formula, space group, case, method, remark, result
Al4B3P3As4, R3m, +1.5% uniaxial strain along [0001], MACE-MPA-0 (machine-learned potential), -, "energy relative to the unstrained cell 1.596 meV/atom; uniaxial stress, positive in tension 1.825 GPa"
vysotskite (PdS), "P4₂/m, No. 84", uniaxially strained by +2.4% along [100], r²SCAN, -, "energy relative to the unstrained cell 3.326 meV/atom; uniaxial stress, positive in tension 2.619 GPa"
trigonal W₃S₂Se₂Te₂, "P3m1, No. 156", -2% isotropic strain within the (0001) plane, MACE-MPA-0+D3(BJ) (machine-learned potential), -, "energy relative to the unstrained cell 10.15 meV/atom; mean in-plane stress, positive in tension -3.995 GPa"
NbPt3, I4/mmm, +1.2% biaxial strain in the (001) plane, CHGNet 0.3.0 (machine-learned potential), -, "energy relative to the unstrained cell 1.113 meV/atom; mean in-plane stress, positive in tension 0.943 GPa"
orthorhombic Rb₂SiSb₂, "Ibam, No. 72", -0.5% isotropic strain within the (010) plane, MACE-MPA-0 (machine-learned potential), -, "energy relative to the unstrained cell 0.242 meV/atom; mean in-plane stress, positive in tension -0.199 GPa"
orthorhombic BaNb₂O₆, "Pmma, No. 51", +1.2% isotropic strain within the (001) plane, PET-OMat-S (machine-learned potential), -, "energy relative to the unstrained cell 3.664 meV/atom; mean in-plane stress, positive in tension 3.242 GPa"
tetragonal Fe₆GaTl, "P4/mmm, No. 123", -1.5% isotropic strain within the (001) plane, CHGNet 0.3.0 (machine-learned potential), doubtful: it relaxed to a cell whose proportions differ from the given one's by over 8%, "energy relative to the unstrained cell 1.039 meV/atom; mean in-plane stress, positive in tension -0.859 GPa"
α-Sn, Fd-3m, +3% shear strain between [001] and [110], GFN1-xTB (tight binding), -, energy relative to the unstrained cell 2.785 meV/atom; shear stress 0.855 GPa
GaB₃N₂P₂, -, "sheet, +2% in-plane uniaxial strain perpendicular to the shortest lattice vector, other dimensions fixed", GFN1-xTB (tight binding), -, "energy relative to the unstrained cell 3.801 meV/atom; uniaxial stress, positive in tension 2.859 N/m"
tetragonal KGaGeO₄, "I4̄, No. 82", uniaxially strained by -2% along [110], r²SCAN, -, "energy relative to the unstrained cell 1.473 meV/atom; uniaxial stress, positive in tension -1.285 GPa"
monoclinic Co₃PtCu₄, "P2/m, No. 10", -0.8% isotropic strain within the (001) plane, PET-OMat-S (machine-learned potential), -, "energy relative to the unstrained cell 0.742 meV/atom; mean in-plane stress, positive in tension -1.248 GPa"
InN, P42/mnm, -1.5% biaxial strain in the (001) plane, r²SCAN, -, "energy relative to the unstrained cell 4.218 meV/atom; mean in-plane stress, positive in tension -2.544 GPa"
orthorhombic Zr₃Ni₄Si₃Ge, "Imm2, No. 44", -1% isotropic strain within the (001) plane, MACE-MPA-0 (machine-learned potential), -, "energy relative to the unstrained cell 2.893 meV/atom; mean in-plane stress, positive in tension -3.217 GPa"
Ge-III, -, "ε_biax = +1% in the (001) plane, all other strains zero", PBEsol, -, "energy relative to the unstrained cell 2.133 meV/atom; mean in-plane stress, positive in tension 1.680 GPa"
tetragonal Ba₃Sr₅Ti₈O₂₄, "P4/mmm, No. 123", +3% isotropic strain within the (110) plane, r²SCAN, doubtful, energy relative to the unstrained cell 22.73 meV/atom
monoclinic LiCrO₂, "C2/m, No. 12", +1.5% isotropic strain within the (001) plane, rigid-ion Morse (force field), doubtful: it relaxed to a cell whose proportions differ from the given one's by over 8%, "energy relative to the unstrained cell 4.850 meV/atom; mean in-plane stress, positive in tension 5.767 GPa"
MnCo2InN, P4/mmm, "+1.6% uniaxial strain along [001], other dimensions held", PBEsol, -, "energy relative to the unstrained cell 1.395 meV/atom; uniaxial stress, positive in tension 3.478 GPa"
cubic BaFeO₃, -, uniaxially strained by +2.4% along [111], PET-OMat-S (machine-learned potential), -, "energy relative to the unstrained cell 4.667 meV/atom; uniaxial stress, positive in tension 4.652 GPa"
monoclinic TaAs₂, "C2/m, No. 12", +1.5% [010]/[001] shear strain, WC, -, energy relative to the unstrained cell 1.323 meV/atom; shear stress 1.595 GPa
MnFeCoNi, R3m, +4.5% biaxial strain in the (0001) plane, MEAM (force field), -, "energy relative to the unstrained cell 38.21 meV/atom; mean in-plane stress, positive in tension 10.78 GPa"
orthorhombic TiOCl, "Pmmn, No. 59", uniaxially strained by -2.25% along [010], rev-vdW-DF2, -, "energy relative to the unstrained cell 7.526 meV/atom; uniaxial stress, positive in tension -6.229 GPa"
orthorhombic Mn₃FeCo₂Ni₆, "Pmm2, No. 25", -2% isotropic strain within the (001) plane, MEAM (force field), -, "energy relative to the unstrained cell 9.106 meV/atom; mean in-plane stress, positive in tension -6.474 GPa"
CuAu-type NbIr, -, uniaxially strained by -1% along [001], LDA, doubtful, energy relative to the unstrained cell 1.678 meV/atom
tetragonal ScCr₂Ge₂, "I4/mmm, No. 139", -0.5% isotropic strain within the (001) plane, PET-OMat-S (machine-learned potential), -, "energy relative to the unstrained cell 0.516 meV/atom; mean in-plane stress, positive in tension -1.023 GPa"
monoclinic AuBiTe, "C2/c, No. 15", +2.4% isotropic strain within the (001) plane, PET-MAD-S 1.6+D3(BJ) (machine-learned potential), doubtful: it relaxed to a cell whose proportions differ from the given one's by over 8%, "energy relative to the unstrained cell 6.912 meV/atom; mean in-plane stress, positive in tension 1.553 GPa"
wurtzite GaAs, "P6₃mc, No. 186", +5.4% [0001]/[11̄00] shear strain, PET-OMAD-S (machine-learned potential), -, energy relative to the unstrained cell 6.451 meV/atom; shear stress 1.687 GPa
tetragonal perovskite SrSnO₃, -, +3% isotropic strain within the (001) plane, r²SCAN, -, "energy relative to the unstrained cell 19.71 meV/atom; mean in-plane stress, positive in tension 7.890 GPa"
low cristobalite (SiO₂), -, +4.5% [001]/[110] shear strain, CHGNet 0.3.0 (machine-learned potential), -, energy relative to the unstrained cell 5.838 meV/atom; shear stress 2.687 GPa
hexagonal TaNiGa, "P6̄2m, No. 189", +2% isotropic strain within the (0001) plane, PET-OMat-S (machine-learned potential), -, "energy relative to the unstrained cell 3.524 meV/atom; mean in-plane stress, positive in tension 1.653 GPa"
orthorhombic BiN₂F₅, "Immm, No. 71", -1.5% isotropic strain within the (100) plane, r2SCAN+D3(BJ), -, "energy relative to the unstrained cell 1.769 meV/atom; mean in-plane stress, positive in tension -0.355 GPa"
orthorhombic Mg₈SeTe₇, "Fmm2, No. 42", +1.5% isotropic strain within the (100) plane, PET-OMat-S (machine-learned potential), -, "energy relative to the unstrained cell 2.695 meV/atom; mean in-plane stress, positive in tension 0.852 GPa"
hexagonal Sr₃Sb₂P, "P6̄2m, No. 189", +1.2% [11̄00]/[112̄0] shear strain, PET-MAD-S 1.6 (machine-learned potential), -, energy relative to the unstrained cell 0.334 meV/atom; shear stress 0.247 GPa